Within GGA-PBEsol, a neutral N interstitial in La₄B₂N₅ (C2/m) (33-atom simulation cell, with respect to the elemental phases) is found to have a formation energy of 0.04 eV.

Within GGA-PBEsol, a neutral vacant P site (next to 3 Al and 1 In) in In₂AlPAs₂ (P3m1) (supercell size: 48 atoms) is found to have a calculated gap between filled and empty levels of 0.000 eV.

Within r²SCAN, AuAl (P3̄1m) is found to have a density of states within about 0.4 eV of the Fermi level of 0.190 states/eV per atom.

A (010) film of Cr2B (about 7 Å thick) was studied in GGA-PBEsol, where its density of states within about 0.2 eV of the Fermi level equals 1.136 states/eV per atom.